First-principles data

Formula  Symmetry  System  Method  Remark  Result
Cs4Sb2O5  Cm  neutral Sb vacancy (site 2 of 2), 44-atom cell  AM05  doubtful: the moment doesn't fit the electron count, so bands are partly filled on this k-mesh  net spin magnetization integrated over the cell 1.147 μ_B; highest spin moment of any atom 0.847 μ_B
Nb₆Mo (100)  C2/m, monoclinic  10.2 Å film  r²SCAN+SOC  -  mean density of states in a window of roughly ±0.2 eV centred on EF 1.198 states/eV per atom
Sc₅Ag₄Sn  P4/mmm, tetragonal  -  DFT-r2SCAN  -  average volume per atom 20.5 Å^3/atom
Ga₂Al₄As₃Sb₃  P3m1, trigonal  neutral Ga-on-As antisite (next to 1 Al and 3 Ga), 48-atom cell  DFT-PBEsol  doubtful: the moment doesn't fit the electron count, so bands are partly filled on this k-mesh  net spin magnetization integrated over the cell 1.556 μ_B; highest spin moment of any atom 0.222 μ_B
MgPt₂Zn₂Ga₂ (112̄0)  R3̄m, rhombohedral  8.6 Å film  BEEF-vdW  -  calculated bandgap 0.00 eV
TaIrSi  Pnma, orthorhombic  Hf replacing Ta, 1 in 8  DFT-PBEsol  -  mean density of states in a window of roughly ±0.4 eV centred on EF 0.351 states/eV per atom
BaPd₃Ga₂  P6/mmm, hexagonal  Zn replacing Pd, 1 in 18  PET-OMAD-S (machine-learned potential)  -  ΔE_sub 0.96 eV
NiBiTe (110)  Pmn2₁, orthorhombic  12.7 Å film  HSEsol  -  mean density of states in a window of roughly ±0.2 eV centred on EF 0.462 states/eV per atom
Cs2RbTaS2Se2  Fmm2  -  DFT (LDA)  -  direction-averaged hole mass mh (harmonic mean) 1.484 mₑ; mixing enthalpy with respect to Fmm2 Rb₃TaS₂Se₂ and Fmm2 Cs₃TaS₂Se₂ 9.881 meV atom⁻¹
Rh4Cu  R-3m  (10-11) surface, 4.6 Å film  HSE12s  doubtful: it includes the strain energy of another functional's geometry  surface energy 2.35 J/m^2
La₂PdAs₂  P6₃/mmc, hexagonal  neutral As-on-Pd antisite, 30-atom cell  N12  -  mean density of states in a window of roughly ±0.4 eV centred on EF 0.331 states/eV per atom
Pt₃TiTeSe₇  Cm, monoclinic  2D sheet, 1 layer  r²SCAN+D3(BJ)  -  cleavage energy 0.39 J/m^2